tetragonal ZrNi8 (#139) / SevenNet-0 (machine-learned potential) / formation energy: -0.2 eV/atom